Si0.5Ge0.5(100) with coadsorbed OH (on every dimer Si) and H (on every dimer Ge) in an alternating-side pattern along the row, etch step (*Ge)(*GeH)(*Si)Si(OH) + HF(g) → (*GeH)(*Si)SiF(OH) + *GeH (HF breaking the Si-Ge back bond), reacting Si initially bonded to O (1.66 Å), Si (2.36 Å), Ge (2.39 Å) and Ge (2.47 Å), breaking the 2.39 Å bond, cell area 1.22 nm²; HSE06-D3(BJ)//r2SCAN+rVV10 (remark: not checked against measurements; one random arrangement of the alloy); adsorption energy of the pre-reaction complex (negative if exothermic) -0.65 eV; relative energy of the product (separated reactants = 0) -0.57 eV
Si(001)-(2×1):Cl at an in-plane strain of +3.0%, reaction GeH4(g) + Cl* → H* + GeH3Cl(g) (exchange with a surface group; the two bonds swap partners) at a surface Si atom, 2.51 nm² simulation cell; RPBE//r2SCAN+rVV10 (remark: not checked against measurements); precursor-state adsorption energy before reaction (negative = bound) 0.11 eV; ΔE_rxn from the separated reactants to the separated products 0.08 eV; reaction energy from separated reactants to adsorbed products, before desorption 0.83 eV; ΔE_des of the gaseous product -0.75 eV
a-SiO2 with a free-OH surface coverage of 1.4 groups/nm², etch step (*O)3Si(OH) + HCl(g) → (*O)3SiCl + H2O(g) (HCl replacing OH), at the Si atom initially coordinated to four O atoms at 1.62, 1.64, 1.64 and 1.66 Å, breaking the 1.62 Å bond, 1.45 nm² supercell; HSE06-D3(BJ)//r2SCAN+rVV10 with a ωB97M-V cluster correction (remark: not checked against measurements; one patch of a glass that a learned potential made; one site of one small amorphous model; the surface is metastable, as it has a lower form); adsorption energy of the pre-reaction complex (negative if exothermic) -0.38 eV
H-covered AlN(0001) surface, reaction GaCH3(g) + H* → GaH(CH3)* (insertion in a surface bond) at a surface Al atom, H adatoms at 0.75 per surface atom, 1.00 nm² cell; r2SCAN+rVV10 (remark: not checked against measurements); precursor-state adsorption energy before reaction (negative = bound) -2.94 eV
clean wurtzite ZnO(10-10) surface, reaction Hf(NMe2)4 → Hf(NMe2)3* + NMe2* (dissociative adsorption), 1.34 nm² simulation cell; rev-vdW-DF2//r2SCAN+rVV10 (remark: not checked against measurements); precursor-state adsorption energy before reaction (negative = bound) -3.33 eV; product energy referenced to the separated reactants -3.29 eV
otherwise H-covered 4H-SiC(000-1) with bilayer steps, reaction AlCl3(g) → AlCl2* + Cl* (dissociative adsorption) at two neighbouring atoms of a step's edge (bare Si and bare Si), 2.62 nm² cell; r2SCAN+rVV10 (remark: not checked against measurements; a structure isn't fully relaxed; its electronic state is in doubt); precursor-state adsorption energy before reaction (negative = bound) -3.26 eV
ZrF4 (β polymorph), (100) surface, ligand transfer F* + TiCl4 → Cl* + TiFCl3, which hands Cl to a top Zr atom (originally bonded to 6 F), in-plane supercell area: 1.54 nm2; r2SCAN+rVV10 (remark: not checked against measurements); adsorption energy of the unreacted molecule (negative = exothermic) -0.97 eV; ΔE_rxn (separated reactants → separated products) 0.04 eV; reaction energy from the separated reactants to the adsorbed products, before desorption -0.60 eV; energy change on desorption of the gaseous product 0.64 eV
β-Si3N4(0001) with 6.0 NH2 and 6.0 NH per nm², reaction N-SiH2(NEt2)* + H → N-SiH2(NEtCHMe)* + H2 (hydrogen abstraction by a radical; following N-H* + SiH2(NEt2)2 → N-SiH2(NEt2)* + HNEt2; the grafted Si is bonded to one NH of the surface), 1.50 nm² cell; ωB97M-V//r2SCAN+rVV10 with a CCSD(T) cluster correction (remark: not checked against measurements); precursor-state adsorption energy before reaction (negative = bound) 0.20 eV; ΔE_rxn from the separated reactants to the separated products -0.48 eV; reaction energy from separated reactants to adsorbed products, before desorption -0.52 eV; ΔE_des of the gaseous product 0.04 eV
fluorine-passivated α-Al2O3(0001) with 15.3 fluorine atoms per nm², ligand transfer F* + AlCl3 → Cl* + AlFCl2, which hands Cl to a top Al atom (originally bonded to 3 O and 3 F), in-plane supercell area: 1.37 nm2; HSE06-D3(BJ)//r2SCAN+rVV10 (remark: not checked against measurements); adsorption energy of the unreacted molecule (negative = exothermic) -0.52 eV; energy of the separated products relative to the separated reactants, in the most stable surface configuration found 0.79 eV
bare m-HfO2(001) surface, etch step *HfBr + HBr(g) → *HfBr-Br + H (on 1 O) (HBr splitting its H-Br bond; once the site has reacted with 1 HBr), in-plane supercell area: 1.06 nm2; ωB97M-V//r2SCAN+rVV10 (remark: not checked against measurements; the surface is metastable, as it has a lower form); adsorption energy of the unreacted molecule (negative = exothermic) -0.55 eV; energy of reaction, separated reactants to product -1.27 eV
hydrogen-terminated Ge(111) surface, reaction SiH4(g) + H* → SiH3* + H2(g) (exchange with a surface group; the molecule's Si atom gives one of its own H atoms to the leaving group, and takes the surface's) at a surface Ge atom, 1.25 nm² simulation cell; ωB97M-V//r2SCAN+rVV10 (remark: not checked against measurements); precursor-state adsorption energy before reaction (negative = bound) -0.18 eV; ΔE_rxn from the separated reactants to the separated products -0.25 eV; reaction energy from separated reactants to adsorbed products, before desorption -0.29 eV; ΔE_des of the gaseous product 0.04 eV
hydroxylated bixbyite In2O3(111), with 3.4 bridging OH per nm², etch step HF(g) → F (on 1 In) + H (on 1 O) (HF splitting its H-F bond, starting over In and O), lateral cell size: 1.78 nm²; RPBE//r2SCAN+rVV10 (remark: not checked against measurements); adsorption energy of the pre-reaction complex (negative if exothermic) -0.62 eV; relative energy of the product (separated reactants = 0) -0.89 eV
uncovered MgO (100) crystal face, etch step CH3Cl(g) → CH3 (on 1 O) + Cl (on 1 Mg) (CH3Cl breaking its C-Cl bond), lateral cell size: 1.41 nm²; RPBE//r2SCAN+rVV10 (remark: not checked against measurements); adsorption energy of the pre-reaction complex (negative if exothermic) 0.12 eV; relative energy of the product (separated reactants = 0) 0.32 eV
bare anatase TiO2(101), etch step *TiBr + HBr(g) → *TiBr-Br + H (on 1 O) (HBr splitting its H-Br bond; once the site has reacted with 1 HBr), 1.16 nm² cell; r2SCAN+rVV10 (remark: not checked against measurements); adsorption energy of the pre-reaction complex (negative if exothermic) -0.73 eV
GaN(10-10) passivated with NH2 on Ga and H on N, one on each top-layer atom, reaction N-H* + HfCl4 → N-HfCl3* + HCl (first ligand exchange), 0.99 nm² simulation cell; ωB97M-V//r2SCAN+rVV10 (remark: not checked against measurements); precursor-state adsorption energy before reaction (negative = bound) -2.61 eV; ΔE_rxn from the separated reactants to the separated products -0.38 eV; energy of reaction from isolated reactants to isolated products, at the best site identified -0.80 eV; reaction energy from separated reactants to adsorbed products, before desorption -2.00 eV; ΔE_des of the gaseous product 1.62 eV
bare (010) surface of β-Ga2O3, ligand transfer O* + COCl2 → O-COCl* + Cl*, which hands Cl to a top Ga atom (originally bonded to 3 O), in-plane supercell area: 1.37 nm2; HSE06-D3(BJ)//r2SCAN+rVV10 (remark: not checked against measurements; the surface is metastable, as it has a lower form); adsorption energy of the unreacted molecule (negative = exothermic) -0.92 eV; energy of reaction, separated reactants to product -3.04 eV; reaction energy relative to the separated reactants, at the most favorable site found -3.90 eV